DFT results

crystal	symmetry	case	functional	remark	result
Al3CuNi	P3m1	-	DFT (r2SCAN)	-	formation energy -0.46 eV per atom
TiC/13 ML AlN/GaN at +0% strain with In in channel monolayer 5	-	-	our DFT code (LDA)	planes in order from the GaN	sheet density 24.2 10¹²/cm²; mean barrier height 2.19 eV; least buckling of a nitride plane 0.55 Å; depth of the electron gas 9.41 Å; subband splitting 0.847 eV
Hf2Br6Cl	C2/m	-	hybrid DFT (HSE06)	-	theoretical band gap 1.12 eV
Mg-doped GaP (1.2×10¹⁵ cm⁻³) under +0.52% strain	-	-	VASP (r2SCAN)	-	binding energy 45.3 meV; rms radius 2.47 nm; freeze-out temperature 83.6 K
SnLi2S3	C2/m	-	r2SCAN+rVV10	-	formation energy -1.07 eV per atom
AlScSrBaPo5	Cmc2_1	-	r2SCAN+rVV10	-	formation energy -1.21 eV per atom
Pt2In3	P-3m1	(10-10) surface	r2SCAN+rVV10	-	surface energy 1.28 J/m²
Si: silicon with 1 B and 1 P added, and 4 Si removed, structure ca59c1	-	-	our DFT code (PBEsol)	-	energy from the start -0.65 eV